Q: What does r²SCAN-D4/SMD//B3LYP-D4 give for the aqueous cleavage of the Hf-O bond of Hf(OH)3-OY(OH)2(H2O) (a cluster model of doped or mixed HfO2) by HF (3 further explicit waters, etchant at 1 mol/L, a path on which the metal first binds the new group) (remark: this method missed its lab check; the change with temperature is unreliable; the metal has fewer neighbors than in many solids, so may react far more easily than its film; the metal may hold too few waters; ωB97M-V's barriers on metals are below measured ones; forms with a further bridge, which can be much lower, were left out)?
A: The log₁₀(k_TST/s⁻¹) per bond (80 °C, [etchant] = 1 M) is 4.4.